Relaxed structures from a DFT study of these cases:
- an N vacancy with added H near the interface of h-BN on monolayer MoS2
- an N vacancy near the interface of h-BN on monolayer MoS2

They can include metastable forms and reference structures, such as a clean host or a free molecule. Learned potentials proposed many of the starting structures, and made any amorphous part.

A periodic cell (B126HMo26N125S52, charge +1, net moment 1 μB), relaxed in r2SCAN+rVV10:
330
Lattice="11.4384 0 0 0 19.8119 0 0 0 16.3476" pbc="T T T"
S 5.438 0.061 1.519
S 2.364 0.825 1.519
S 10.722 1.587 1.517
S 7.64 2.349 1.519
S 4.559 3.112 1.521
S 1.484 3.873 1.521
S 9.844 4.636 1.52
S 6.762 5.397 1.521
S 3.682 6.157 1.521
S 0.605 6.918 1.52
S 8.963 7.681 1.52
S 5.883 8.44 1.52
S 2.803 9.199 1.52
S 11.16 9.963 1.519
S 8.081 10.725 1.518
S 5.003 11.485 1.518
S 1.923 12.248 1.517
S 10.278 13.012 1.515
S 7.2 13.773 1.514
S 4.124 14.538 1.517
S 1.043 15.301 1.516
S 9.399 16.062 1.512
S 6.318 16.824 1.515
S 3.242 17.587 1.52
S 0.164 18.349 1.516
S 8.519 19.109 1.515
Mo 0.603 0.317 3.071
Mo 8.96 1.076 3.072
Mo 5.88 1.839 3.076
Mo 2.802 2.603 3.077
Mo 11.163 3.364 3.076
Mo 8.083 4.126 3.076
Mo 5.002 4.888 3.077
Mo 1.923 5.649 3.077
Mo 10.284 6.412 3.077
Mo 7.203 7.173 3.077
Mo 4.123 7.933 3.077
Mo 1.043 8.695 3.076
Mo 9.402 9.458 3.075
Mo 6.322 10.218 3.075
Mo 3.243 10.979 3.075
Mo 0.161 11.743 3.073
Mo 8.52 12.506 3.072
Mo 5.443 13.266 3.073
Mo 2.363 14.028 3.072
Mo 10.719 14.791 3.07
Mo 7.637 15.553 3.067
Mo 4.562 16.315 3.074
Mo 1.482 17.078 3.074
Mo 9.839 17.84 3.069
Mo 6.759 18.601 3.072
Mo 3.68 19.364 3.076
S 5.44 0.059 4.63
S 2.36 0.823 4.63
S 10.722 1.584 4.628
S 7.641 2.346 4.63
S 4.56 3.111 4.632
S 1.483 3.872 4.632
S 9.844 4.635 4.632
S 6.763 5.397 4.632
S 3.682 6.157 4.633
S 0.604 6.919 4.633
S 8.963 7.682 4.632
S 5.883 8.441 4.632
S 2.803 9.201 4.632
S 11.16 9.966 4.631
S 8.081 10.728 4.63
S 5.004 11.487 4.63
S 1.922 12.25 4.629
S 10.277 13.014 4.627
S 7.202 13.776 4.626
S 4.124 14.536 4.628
S 1.042 15.297 4.627
S 9.396 16.061 4.615
S 6.322 16.822 4.627
S 3.241 17.585 4.631
S 0.162 18.354 4.623
S 8.519 19.108 4.625
H 11.359 16.852 6.979
B 10.328 16.511 7.548
N 10.134 15.133 7.834
N 9.329 17.489 7.813
B 3.082 4.768 7.948
N 1.99 5.708 7.93
B 2.26 7.127 7.943
N 3.621 7.599 7.949
B 8.769 14.655 7.913
N 7.692 15.607 7.901
B 7.962 17.018 7.908
N 8.539 0.033 8.022
B 4.731 0.058 8
B 2.283 0.542 7.995
N 6.088 0.52 8.025
N 3.638 0.994 7.987
B 11.26 0.982 8.033
N 1.178 1.452 7.999
B 6.359 1.938 8.047
N 10.172 1.914 8.049
B 3.908 2.415 7.987
B 1.45 2.881 7.976
N 5.268 2.878 8.023
N 2.812 3.347 7.96
B 10.439 3.342 8.025
N 0.359 3.815 7.98
B 5.537 4.296 8.008
N 9.35 4.284 8.037
N 6.899 4.761 8.031
B 0.629 5.237 7.954
N 4.444 5.236 7.964
B 9.618 5.704 7.993
B 7.166 6.179 7.992
N 10.978 6.178 7.96
N 8.528 6.648 7.982
B 4.713 6.654 7.957
N 6.075 7.122 7.965
B 11.248 7.597 7.957
N 1.17 8.072 7.959
B 8.796 8.066 7.96
B 6.342 8.539 7.959
N 10.158 8.541 7.961
B 3.889 9.015 7.98
N 7.705 9.01 7.952
B 1.439 9.488 8.002
N 5.25 9.484 7.975
N 2.798 9.965 8.019
B 10.427 9.956 7.984
N 0.349 10.436 8.025
B 7.973 10.424 7.961
B 5.518 10.896 7.993
N 9.336 10.9 7.975
N 6.879 11.367 7.974
N 4.426 11.846 8.036
B 9.602 12.311 7.984
B 7.147 12.777 7.974
N 10.966 12.797 8.025
B 4.699 13.253 8.029
N 8.509 13.25 7.967
N 6.057 13.726 7.982
B 11.218 14.204 7.981
B 6.334 15.133 7.954
B 3.907 15.607 8.028
N 5.252 16.087 7.977
B 5.537 17.499 7.981
B 3.117 17.987 8.03
N 6.892 17.97 7.973
N 4.456 18.45 7.995
N 2.017 18.913 8.033
B 9.606 18.892 7.954
N 10.99 19.334 8.046
B 7.171 19.385 8.005
B 8.806 1.455 8.061
N 7.721 2.399 8.078
B 7.988 3.818 8.055
B 3.066 11.377 8.05
B 0.616 11.847 8.054
N 1.974 12.334 8.081
B 2.25 13.739 8.087
N 3.606 14.209 8.061
N 1.137 14.72 8.095
B 1.526 16.063 8.142
N 2.813 16.579 8.059
B 0.688 18.522 8.113
N 9.615 12.317 11.25
B 8.526 13.259 11.25
N 11.25 14.204 11.243
N 8.799 14.676 11.237
B 10.16 15.147 11.24
B 7.71 15.619 11.246
N 1.446 16.091 11.245
N 10.434 16.563 11.23
B 0.355 17.034 11.247
N 7.983 17.035 11.239
B 9.344 17.506 11.242
N 0.629 18.45 11.246
N 9.617 18.921 11.245
N 4.714 0.053 11.265
B 8.526 0.054 11.258
N 2.263 0.524 11.267
B 6.076 0.526 11.264
B 3.626 0.998 11.271
N 11.25 0.996 11.261
B 1.173 1.47 11.27
N 8.799 1.468 11.257
N 6.348 1.94 11.26
B 10.16 1.942 11.264
N 3.896 2.411 11.264
B 7.709 2.413 11.262
N 1.445 2.883 11.264
B 5.258 2.884 11.263
B 2.807 3.356 11.266
N 10.433 3.355 11.261
B 0.355 3.828 11.264
N 7.981 3.826 11.258
N 5.53 4.298 11.258
B 9.343 4.299 11.261
N 3.079 4.769 11.26
B 6.892 4.771 11.259
N 0.628 5.241 11.259
B 4.441 5.242 11.26
B 1.989 5.713 11.26
N 9.615 5.713 11.257
N 7.164 6.185 11.255
B 10.977 6.185 11.259
N 4.713 6.656 11.256
B 8.525 6.657 11.257
N 2.262 7.128 11.257
B 6.075 7.128 11.257
B 3.624 7.599 11.259
N 11.249 7.6 11.257
B 1.172 8.071 11.259
N 8.798 8.072 11.255
N 6.347 8.543 11.256
B 10.159 8.543 11.258
N 3.896 9.015 11.257
B 7.708 9.014 11.257
N 1.445 9.486 11.257
B 5.258 9.486 11.259
B 2.806 9.957 11.26
N 10.432 9.958 11.255
B 0.355 10.428 11.259
N 7.981 10.43 11.255
N 5.53 10.902 11.258
B 9.342 10.9 11.256
N 3.079 11.373 11.259
B 6.892 11.372 11.258
N 0.628 11.845 11.255
B 4.441 11.844 11.263
B 1.99 12.315 11.263
N 7.164 12.789 11.253
B 10.977 12.787 11.254
N 4.714 13.261 11.261
N 2.262 13.732 11.259
B 6.076 13.731 11.259
B 3.625 14.203 11.268
B 1.173 14.673 11.259
N 6.348 15.148 11.253
N 3.897 15.62 11.264
B 5.26 16.091 11.265
B 2.81 16.563 11.27
N 5.532 17.506 11.26
N 3.08 17.978 11.264
B 6.894 17.979 11.256
B 4.444 18.451 11.271
B 1.992 18.923 11.27
N 7.165 19.393 11.255
B 10.976 19.395 11.259
N 7.708 2.413 14.44
N 1.989 12.319 14.438
B 4.713 0.055 14.531
N 8.525 0.056 14.488
N 6.074 0.527 14.492
N 3.623 0.998 14.541
B 11.247 1 14.521
N 1.171 1.47 14.546
B 8.797 1.471 14.465
B 6.347 1.942 14.47
N 10.158 1.942 14.479
B 3.896 2.413 14.532
N 5.257 2.884 14.491
B 10.43 3.357 14.496
N 0.353 3.828 14.539
B 7.98 3.828 14.459
B 5.53 4.3 14.504
N 9.341 4.3 14.476
N 6.891 4.771 14.478
N 4.441 5.242 14.548
B 9.613 5.715 14.518
B 7.163 6.186 14.517
N 8.524 6.658 14.526
N 6.074 7.13 14.544
B 8.797 8.073 14.55
N 10.159 8.546 14.55
B 3.895 9.018 14.532
B 1.444 9.49 14.512
N 5.256 9.49 14.536
N 2.806 9.962 14.494
B 10.432 9.961 14.528
N 0.355 10.433 14.491
B 5.528 10.905 14.52
N 9.343 10.904 14.536
B 3.078 11.376 14.466
N 6.89 11.376 14.542
B 0.628 11.847 14.466
N 4.439 11.848 14.478
B 9.615 12.318 14.524
B 7.162 12.79 14.544
N 10.977 12.79 14.482
B 4.711 13.262 14.493
N 8.525 13.262 14.549
B 2.26 13.733 14.456
N 6.072 13.734 14.533
N 3.621 14.206 14.472
B 11.248 14.204 14.495
N 1.171 14.677 14.47
N 10.159 15.148 14.535
B 3.894 15.62 14.515
B 1.443 16.091 14.511
N 5.255 16.092 14.547
N 2.805 16.563 14.522
B 10.431 16.564 14.544
N 0.354 17.035 14.534
B 3.078 17.979 14.55
N 6.891 17.98 14.548
B 0.626 18.451 14.547
N 4.44 18.451 14.549
B 9.613 18.924 14.525
B 7.163 19.396 14.509
N 10.975 19.396 14.53
B 2.261 0.527 14.555
B 1.443 2.886 14.552
N 2.806 3.356 14.559
B 3.078 4.772 14.567
B 0.626 5.244 14.561
N 1.988 5.715 14.585
N 10.975 6.187 14.552
B 4.712 6.658 14.555
B 2.261 7.131 14.571
N 3.623 7.603 14.563
B 11.248 7.602 14.555
N 1.172 8.075 14.554
B 6.346 8.545 14.551
N 7.708 9.017 14.558
B 7.98 10.432 14.551
B 8.797 14.677 14.556
B 6.345 15.149 14.555
N 7.707 15.621 14.574
B 7.98 17.037 14.562
B 5.529 17.508 14.552
N 9.342 17.508 14.552
N 1.988 18.923 14.557

A periodic cell (B126HMo26N125S52), relaxed in r2SCAN+rVV10:
330
Lattice="11.4384 0 0 0 19.8119 0 0 0 16.3476" pbc="T T T"
S 5.225 0.162 1.52
S 2.155 0.924 1.516
S 10.505 1.688 1.514
S 7.423 2.448 1.523
S 4.347 3.21 1.525
S 1.271 3.971 1.523
S 9.627 4.734 1.524
S 6.546 5.493 1.526
S 3.468 6.252 1.526
S 0.389 7.014 1.525
S 8.747 7.776 1.525
S 5.668 8.533 1.523
S 2.587 9.293 1.52
S 10.944 10.058 1.519
S 7.868 10.819 1.517
S 4.79 11.58 1.514
S 1.706 12.341 1.508
S 10.066 13.108 1.509
S 6.989 13.868 1.504
S 3.914 14.638 1.506
S 0.829 15.4 1.505
S 9.188 16.16 1.503
S 6.104 16.928 1.508
S 3.028 17.688 1.515
S 11.389 18.446 1.508
S 8.304 19.21 1.513
Mo 0.39 0.416 3.061
Mo 8.746 1.174 3.073
Mo 5.666 1.937 3.079
Mo 2.589 2.699 3.078
Mo 10.948 3.462 3.077
Mo 7.867 4.223 3.081
Mo 4.787 4.984 3.083
Mo 1.709 5.746 3.081
Mo 10.068 6.509 3.081
Mo 6.987 7.269 3.081
Mo 3.908 8.029 3.08
Mo 0.828 8.793 3.078
Mo 9.187 9.555 3.077
Mo 6.108 10.315 3.074
Mo 3.028 11.076 3.07
Mo 11.385 11.841 3.068
Mo 8.307 12.603 3.066
Mo 5.23 13.364 3.063
Mo 2.152 14.124 3.054
Mo 10.507 14.888 3.061
Mo 7.423 15.65 3.054
Mo 4.348 16.414 3.066
Mo 1.268 17.175 3.067
Mo 9.627 17.938 3.064
Mo 6.546 18.699 3.07
Mo 3.467 19.462 3.074
S 5.226 0.154 4.631
S 2.145 0.917 4.629
S 10.51 1.678 4.627
S 7.427 2.442 4.634
S 4.345 3.205 4.637
S 1.269 3.967 4.635
S 9.629 4.731 4.636
S 6.547 5.493 4.638
S 3.467 6.254 4.638
S 0.389 7.018 4.636
S 8.748 7.781 4.636
S 5.668 8.54 4.635
S 2.588 9.302 4.632
S 10.946 10.068 4.631
S 7.868 10.829 4.628
S 4.789 11.589 4.625
S 1.708 12.353 4.62
S 10.065 13.114 4.621
S 6.989 13.876 4.618
S 3.908 14.634 4.618
S 0.837 15.385 4.609
S 9.176 16.154 4.602
S 6.11 16.917 4.621
S 3.027 17.68 4.628
S 11.389 18.458 4.612
S 8.307 19.203 4.625
H 11.138 16.749 6.492
B 10.359 16.481 7.357
N 10.172 15.11 7.747
N 9.381 17.451 7.769
B 3.143 4.73 7.946
N 4.506 5.205 7.944
N 2.052 5.676 7.942
B 4.77 6.627 7.95
B 11.278 14.225 7.936
B 8.823 14.637 7.887
N 7.737 15.579 7.893
B 8.028 16.989 7.904
B 4.804 0.026 7.998
B 2.343 0.474 8.018
N 6.166 0.489 8.014
N 3.704 0.956 7.986
N 1.248 1.399 8.034
B 6.434 1.902 8.026
B 3.973 2.372 7.976
B 1.515 2.825 8.001
N 5.337 2.843 7.992
N 2.875 3.309 7.963
B 10.513 3.278 8.048
N 0.428 3.771 8.011
B 8.06 3.776 8.045
N 9.424 4.237 8.046
B 5.602 4.261 7.981
N 6.966 4.726 8.008
B 0.692 5.195 7.975
B 9.684 5.662 8.002
B 7.229 6.146 7.981
N 11.042 6.144 7.978
N 8.592 6.614 7.981
B 2.317 7.1 7.951
N 6.135 7.095 7.959
N 3.677 7.577 7.954
B 11.307 7.567 7.965
N 1.227 8.049 7.966
B 8.856 8.036 7.963
B 6.397 8.515 7.97
N 10.217 8.515 7.961
B 3.938 9.001 7.992
N 7.762 8.984 7.962
B 1.491 9.473 8.002
N 5.303 9.463 7.996
B 10.483 9.937 7.977
N 2.848 9.956 8.026
N 0.403 10.423 8.012
B 8.028 10.404 7.974
B 5.565 10.881 8.021
N 9.391 10.881 7.97
N 6.929 11.344 8.001
B 0.666 11.849 8.036
B 9.66 12.301 7.973
B 7.195 12.759 7.996
N 11.02 12.796 7.999
N 8.557 13.227 7.97
N 6.102 13.704 8.011
B 6.381 15.115 7.971
N 5.302 16.066 8.003
B 5.603 17.473 8.001
N 6.96 17.94 7.995
B 3.189 17.962 8.047
N 4.533 18.427 8.005
B 9.704 18.832 7.955
B 7.252 19.349 8.012
N 8.623 19.799 8.037
B 11.346 0.87 8.067
B 8.888 1.402 8.072
N 10.258 1.844 8.076
N 7.799 2.359 8.068
B 3.105 11.384 8.058
N 4.472 11.832 8.061
N 2.016 12.352 8.073
B 4.737 13.246 8.055
B 2.268 13.791 8.085
N 3.647 14.204 8.08
N 1.172 14.794 8.077
B 3.938 15.606 8.052
B 1.461 16.258 8.137
N 2.864 16.567 8.08
B 0.787 18.245 8.129
N 2.081 18.867 8.058
N 11.101 19.216 8.073
B 8.596 13.231 11.246
N 8.869 14.646 11.237
B 10.231 15.118 11.244
B 7.78 15.589 11.242
N 10.504 16.533 11.246
N 8.053 17.004 11.242
B 9.415 17.476 11.246
N 4.784 0.022 11.275
B 8.597 0.022 11.26
N 2.333 0.494 11.285
B 6.146 0.494 11.267
B 3.695 0.966 11.278
N 11.32 0.965 11.273
B 1.243 1.437 11.277
N 8.869 1.437 11.262
N 6.418 1.909 11.264
B 10.231 1.909 11.266
N 3.967 2.381 11.27
B 7.78 2.381 11.261
N 1.516 2.853 11.27
B 5.329 2.853 11.265
B 2.877 3.324 11.268
N 10.503 3.324 11.262
B 0.426 3.796 11.264
N 8.052 3.796 11.259
N 5.6 4.268 11.261
B 9.413 4.268 11.259
N 3.149 4.74 11.262
B 6.962 4.74 11.259
N 0.698 5.211 11.26
B 4.511 5.211 11.26
B 2.06 5.683 11.26
N 9.686 5.683 11.257
N 7.234 6.155 11.257
B 11.047 6.155 11.258
N 4.783 6.626 11.258
B 8.596 6.627 11.256
N 2.332 7.098 11.258
B 6.145 7.098 11.257
B 3.694 7.57 11.258
N 11.319 7.57 11.257
B 1.243 8.042 11.258
N 8.868 8.042 11.256
N 6.417 8.513 11.256
B 10.23 8.514 11.257
N 3.966 8.985 11.257
B 7.779 8.985 11.256
N 1.515 9.457 11.258
B 5.328 9.457 11.256
B 2.877 9.929 11.258
N 10.502 9.928 11.257
B 0.425 10.4 11.258
N 8.051 10.4 11.255
N 5.6 10.872 11.256
B 9.413 10.872 11.255
N 3.149 11.344 11.26
B 6.962 11.344 11.254
N 0.698 11.815 11.259
B 4.511 11.815 11.259
B 2.059 12.287 11.263
N 9.685 12.287 11.252
N 7.234 12.759 11.251
B 11.047 12.759 11.255
N 4.783 13.231 11.261
N 2.332 13.703 11.269
B 6.145 13.702 11.255
B 3.694 14.174 11.271
N 11.319 14.174 11.256
B 1.242 14.646 11.27
N 6.418 15.118 11.253
N 3.967 15.589 11.278
N 1.516 16.061 11.283
B 5.329 16.061 11.267
B 2.878 16.532 11.287
B 0.426 17.004 11.27
N 5.601 17.476 11.268
N 3.15 17.948 11.288
B 6.963 17.948 11.256
N 0.7 18.419 11.286
B 4.512 18.419 11.279
B 2.061 18.891 11.29
N 9.687 18.89 11.259
N 7.235 19.363 11.26
B 11.048 19.362 11.273
N 4.512 11.816 14.45
N 2.062 12.287 14.45
N 8.598 0.024 14.485
N 6.148 0.495 14.517
B 11.32 0.968 14.498
N 1.244 1.439 14.528
B 8.87 1.439 14.459
B 6.42 1.91 14.498
N 10.232 1.911 14.455
N 7.781 2.381 14.455
B 1.516 2.854 14.536
N 5.331 2.853 14.53
B 10.503 3.325 14.473
N 0.426 3.797 14.512
B 8.053 3.796 14.471
B 5.603 4.268 14.538
N 9.414 4.268 14.467
N 6.964 4.739 14.508
B 0.699 5.212 14.543
B 9.686 5.683 14.511
B 7.236 6.154 14.533
N 11.048 6.155 14.536
N 8.597 6.626 14.531
B 6.418 8.515 14.545
B 3.968 8.987 14.521
B 1.518 9.458 14.516
N 5.329 9.459 14.516
N 2.879 9.93 14.486
B 10.505 9.929 14.542
N 0.428 10.401 14.511
B 8.053 10.402 14.543
B 5.601 10.874 14.491
N 9.415 10.873 14.549
B 3.151 11.345 14.456
N 6.963 11.345 14.516
B 0.701 11.816 14.49
B 9.688 12.288 14.542
B 7.235 12.76 14.523
N 11.05 12.759 14.518
B 4.784 13.231 14.466
B 2.334 13.702 14.467
N 6.145 13.703 14.5
N 3.695 14.174 14.463
B 11.322 14.174 14.528
N 1.245 14.645 14.503
B 6.418 15.117 14.533
B 3.967 15.588 14.51
B 1.517 16.06 14.533
N 5.329 16.061 14.533
N 2.878 16.532 14.536
N 6.964 17.949 14.547
B 0.699 18.421 14.549
B 9.687 18.893 14.518
B 7.237 19.364 14.516
N 11.049 19.365 14.518
B 4.786 0.023 14.551
B 2.333 0.496 14.556
N 3.696 0.967 14.561
B 3.969 2.382 14.556
N 2.878 3.325 14.567
B 3.151 4.74 14.577
N 4.513 5.211 14.576
N 2.061 5.684 14.577
B 4.785 6.627 14.568
B 2.334 7.1 14.567
N 6.147 7.099 14.557
N 3.696 7.572 14.564
B 11.321 7.57 14.551
N 1.245 8.043 14.551
B 8.87 8.042 14.552
N 10.232 8.514 14.555
N 7.78 8.986 14.553
N 8.597 13.231 14.551
B 8.87 14.646 14.563
N 10.232 15.117 14.564
N 7.78 15.59 14.565
B 10.504 16.533 14.561
N 0.428 17.005 14.556
B 8.053 17.005 14.558
B 5.602 17.476 14.551
N 9.415 17.478 14.556
B 3.151 17.948 14.56
N 4.513 18.42 14.562
N 2.061 18.892 14.563

A periodic cell (B126HMo26N125S52), relaxed in r2SCAN+rVV10:
330
Lattice="11.4384 0 0 0 19.8119 0 0 0 16.3476" pbc="T T T"
S 5.29 0.167 1.524
S 2.22 0.929 1.521
S 10.571 1.693 1.519
S 7.489 2.453 1.526
S 4.413 3.214 1.529
S 1.337 3.975 1.528
S 9.694 4.738 1.528
S 6.612 5.498 1.529
S 3.534 6.256 1.529
S 0.455 7.018 1.528
S 8.813 7.78 1.527
S 5.734 8.538 1.526
S 2.653 9.297 1.523
S 11.01 10.062 1.521
S 7.934 10.824 1.519
S 4.855 11.584 1.516
S 1.772 12.346 1.511
S 10.131 13.113 1.511
S 7.053 13.871 1.506
S 3.979 14.643 1.509
S 0.894 15.406 1.508
S 9.253 16.165 1.505
S 6.168 16.933 1.51
S 3.093 17.693 1.519
S 0.016 18.451 1.512
S 8.37 19.214 1.516
Mo 0.456 0.42 3.066
Mo 8.812 1.178 3.076
Mo 5.731 1.942 3.083
Mo 2.655 2.704 3.083
Mo 11.014 3.466 3.081
Mo 7.933 4.228 3.084
Mo 4.853 4.989 3.086
Mo 1.775 5.751 3.085
Mo 10.134 6.513 3.084
Mo 7.054 7.274 3.084
Mo 3.974 8.034 3.083
Mo 0.894 8.797 3.08
Mo 9.253 9.56 3.079
Mo 6.174 10.32 3.076
Mo 3.094 11.081 3.072
Mo 0.013 11.846 3.07
Mo 8.373 12.608 3.068
Mo 5.295 13.368 3.066
Mo 2.217 14.129 3.058
Mo 10.572 14.893 3.063
Mo 7.487 15.654 3.054
Mo 4.413 16.419 3.069
Mo 1.333 17.18 3.071
Mo 9.692 17.942 3.067
Mo 6.612 18.704 3.073
Mo 3.533 19.467 3.078
S 5.292 0.158 4.635
S 2.21 0.922 4.634
S 10.575 1.683 4.631
S 7.493 2.446 4.638
S 4.412 3.21 4.641
S 1.335 3.972 4.64
S 9.695 4.736 4.64
S 6.614 5.498 4.641
S 3.534 6.259 4.641
S 0.455 7.022 4.64
S 8.814 7.786 4.639
S 5.734 8.545 4.637
S 2.654 9.307 4.635
S 11.011 10.072 4.633
S 7.933 10.834 4.631
S 4.855 11.594 4.628
S 1.774 12.357 4.623
S 10.13 13.119 4.623
S 7.054 13.881 4.62
S 3.974 14.638 4.622
S 0.9 15.39 4.614
S 9.238 16.157 4.602
S 6.175 16.921 4.623
S 3.093 17.685 4.632
S 0.015 18.461 4.617
S 8.373 19.207 4.628
H 11.136 16.749 6.5
B 10.348 16.481 7.357
N 10.16 15.11 7.748
N 9.369 17.451 7.767
B 3.131 4.731 7.949
N 2.039 5.677 7.943
B 11.265 14.226 7.941
B 8.81 14.637 7.885
N 7.725 15.58 7.888
B 8.016 16.989 7.902
B 4.792 0.027 8.007
B 2.331 0.475 8.023
N 6.154 0.489 8.025
N 3.692 0.957 7.994
N 1.236 1.399 8.035
B 6.421 1.902 8.037
B 3.961 2.373 7.984
B 1.502 2.825 8
N 5.324 2.844 8.004
N 2.863 3.309 7.965
B 10.5 3.278 8.047
N 0.415 3.771 8.007
N 9.411 4.237 8.046
B 5.589 4.261 7.99
N 6.953 4.726 8.015
B 0.679 5.196 7.973
N 4.493 5.206 7.952
B 9.671 5.662 8.001
B 7.215 6.146 7.985
N 11.029 6.144 7.975
B 4.757 6.628 7.955
N 8.579 6.614 7.982
B 2.304 7.101 7.955
N 6.121 7.095 7.964
N 3.664 7.578 7.959
B 11.293 7.568 7.967
N 1.214 8.05 7.97
B 8.842 8.037 7.964
B 6.384 8.516 7.971
N 10.204 8.516 7.964
B 3.925 9.002 7.996
N 7.749 8.985 7.962
B 1.478 9.474 8.008
N 5.289 9.464 7.997
B 10.47 9.938 7.982
N 2.834 9.957 8.031
N 0.39 10.424 8.02
B 8.014 10.405 7.973
B 5.551 10.882 8.018
N 9.378 10.881 7.973
N 6.916 11.345 7.996
B 0.653 11.85 8.044
B 9.647 12.302 7.976
B 7.182 12.759 7.991
N 11.007 12.797 8.006
N 8.544 13.228 7.968
N 6.089 13.704 8.003
B 6.368 15.115 7.965
N 5.289 16.066 8
B 5.591 17.474 8.003
N 6.947 17.941 7.998
N 4.521 18.428 8.011
B 9.691 18.832 7.958
B 7.239 19.35 8.019
N 8.611 19.799 8.043
B 11.333 0.87 8.069
B 8.875 1.402 8.078
N 10.245 1.844 8.078
N 7.786 2.359 8.076
B 8.047 3.777 8.05
B 3.091 11.385 8.061
N 4.459 11.833 8.059
N 2.002 12.352 8.078
B 4.724 13.247 8.05
B 2.254 13.792 8.088
N 3.634 14.204 8.079
N 1.159 14.795 8.084
B 3.925 15.607 8.051
B 1.448 16.259 8.143
N 2.851 16.568 8.082
B 3.177 17.963 8.052
B 0.775 18.245 8.135
N 2.069 18.868 8.064
N 11.088 19.216 8.077
B 8.574 13.229 11.247
N 8.847 14.644 11.239
B 10.209 15.116 11.246
B 7.758 15.587 11.245
N 10.482 16.53 11.25
N 8.03 17.002 11.245
B 9.393 17.473 11.25
N 4.762 0.02 11.28
B 8.575 0.02 11.264
N 2.311 0.492 11.291
B 6.124 0.492 11.271
B 3.673 0.964 11.284
N 11.298 0.963 11.279
B 1.221 1.435 11.284
N 8.847 1.435 11.267
N 6.396 1.907 11.268
B 10.209 1.907 11.271
N 3.945 2.379 11.275
B 7.758 2.379 11.266
N 1.494 2.85 11.275
B 5.306 2.851 11.269
B 2.855 3.322 11.273
N 10.481 3.322 11.267
B 0.404 3.794 11.269
N 8.03 3.794 11.263
N 5.578 4.266 11.264
B 9.391 4.266 11.263
N 3.127 4.737 11.267
B 6.94 4.737 11.262
N 0.676 5.209 11.264
B 4.489 5.209 11.264
B 2.038 5.681 11.264
N 9.664 5.681 11.26
N 7.212 6.153 11.259
B 11.025 6.153 11.261
N 4.761 6.624 11.26
B 8.574 6.624 11.259
N 2.31 7.096 11.261
B 6.123 7.096 11.259
B 3.672 7.568 11.259
N 11.297 7.568 11.259
B 1.22 8.04 11.259
N 8.846 8.04 11.258
N 6.395 8.511 11.257
B 10.208 8.511 11.258
N 3.944 8.983 11.258
B 7.757 8.983 11.257
N 1.493 9.454 11.259
B 5.306 9.454 11.257
B 2.854 9.926 11.259
N 10.48 9.926 11.258
B 0.403 10.398 11.259
N 8.029 10.398 11.255
N 5.578 10.87 11.257
B 9.391 10.87 11.255
N 3.127 11.341 11.261
B 6.94 11.341 11.255
N 0.675 11.813 11.26
B 4.489 11.813 11.261
B 2.037 12.285 11.264
N 9.663 12.285 11.252
N 7.212 12.757 11.252
B 11.025 12.757 11.256
N 4.761 13.229 11.264
N 2.31 13.7 11.271
B 6.123 13.7 11.257
B 3.672 14.172 11.274
N 11.297 14.172 11.258
B 1.22 14.643 11.272
N 6.396 15.115 11.256
N 3.945 15.587 11.282
N 1.494 16.059 11.287
B 5.307 16.058 11.271
B 2.856 16.53 11.291
B 0.404 17.002 11.274
N 5.579 17.474 11.272
N 3.128 17.945 11.294
B 6.941 17.945 11.26
N 0.677 18.417 11.291
B 4.49 18.417 11.285
B 2.039 18.889 11.296
N 9.665 18.888 11.263
N 7.213 19.36 11.264
B 11.026 19.36 11.278
N 2.036 12.283 14.447
N 8.573 0.02 14.485
N 6.122 0.491 14.512
B 11.295 0.964 14.508
N 1.218 1.435 14.54
B 8.845 1.435 14.462
B 6.395 1.906 14.495
N 10.206 1.907 14.465
N 7.755 2.378 14.455
B 1.49 2.85 14.549
N 5.305 2.849 14.527
B 10.478 3.321 14.485
N 0.4 3.793 14.528
B 8.027 3.792 14.474
B 5.577 4.264 14.536
N 9.389 4.264 14.476
N 6.938 4.735 14.507
B 9.661 5.678 14.519
B 7.21 6.15 14.535
N 11.022 6.151 14.546
N 8.572 6.622 14.536
B 6.393 8.511 14.547
B 3.942 8.983 14.521
B 1.492 9.454 14.511
N 5.304 9.455 14.518
N 2.854 9.926 14.483
B 10.48 9.925 14.539
N 0.403 10.397 14.504
B 8.027 10.398 14.547
B 5.575 10.87 14.498
N 9.39 10.869 14.547
B 3.125 11.341 14.456
N 6.937 11.341 14.524
B 0.675 11.812 14.484
N 4.487 11.813 14.456
B 9.662 12.284 14.54
B 7.21 12.756 14.531
N 11.024 12.755 14.513
B 4.758 13.227 14.475
B 2.308 13.698 14.468
N 6.12 13.699 14.513
N 3.669 14.17 14.471
B 11.296 14.17 14.525
N 1.219 14.641 14.502
B 6.393 15.113 14.543
B 3.942 15.584 14.518
B 1.491 16.056 14.535
N 5.303 16.057 14.543
N 2.853 16.528 14.542
N 6.939 17.945 14.548
B 9.662 18.889 14.52
B 7.212 19.36 14.514
N 11.023 19.361 14.524
B 4.761 0.019 14.551
B 2.308 0.491 14.563
N 3.671 0.963 14.564
B 3.943 2.378 14.558
N 2.853 3.321 14.575
B 3.125 4.736 14.582
B 0.673 5.208 14.554
N 4.488 5.207 14.576
N 2.035 5.68 14.585
B 4.76 6.623 14.568
B 2.308 7.096 14.569
N 6.121 7.095 14.557
N 3.67 7.568 14.563
B 11.296 7.566 14.554
N 1.219 8.039 14.55
B 8.844 8.038 14.555
N 10.207 8.51 14.555
N 7.755 8.982 14.556
N 8.572 13.227 14.556
B 8.845 14.642 14.566
N 10.207 15.113 14.563
N 7.755 15.586 14.572
B 10.479 16.529 14.562
N 0.402 17 14.558
B 8.028 17.001 14.561
B 5.577 17.472 14.555
N 9.39 17.474 14.556
B 3.125 17.944 14.565
B 0.674 18.416 14.554
N 4.487 18.416 14.565
N 2.036 18.888 14.57
